formula  system  method  remark  ⁶⁹Ga isotropic hyperfine coupling constant [MHz]  ⁶⁹Ga principal hyperfine coupling (smallest in magnitude) [MHz]  ⁶⁹Ga hyperfine principal value (intermediate in magnitude) [MHz]  ⁶⁹Ga hyperfine coupling Azz (largest-magnitude principal value) [MHz]
amorphous Ga2O3  Ga atom (neighbours O at 1.83, 1.89, 1.91 and 1.96 Å; nearest metal Ga at 3.00 Å; 1.88 Å from the defect) at an O vacancy (charge +1; the missing O was bonded to 3 Ga; nearest metals Ga at 1.6 Å, Ga at 1.9 Å, Ga at 2.3 Å, Ga at 3.0 Å and Ga at 3.7 Å)  HSE06 on r2SCAN geometries  not checked against measurements; a learned potential made the glass; this method's Ga and In couplings were 30 to 70% too small in two measured radicals; the isotropic part lacks core polarization; this form is never the stable one in HSE06  348  325  328  391